Calculated properties

| Compound | System | Functional | Closest nonbonded contact between adsorbate Cl and surface Co [Å] | Largest change in Si-Cl bond length on adsorption [Å] | Largest change in Si-H bond length on adsorption [Å] |
|---|---|---|---|---|---|
| SiH2Cl2 on (1×1)-H/Co(0001), H at fcc sites | molecular adsorbate, areal density 1.19 nm⁻² | r2SCAN+rVV10 | 3.86 | 0.003 | -0.001 |